niobium disulfide, two-dimensional structure / PBE / work function: 6.07 eV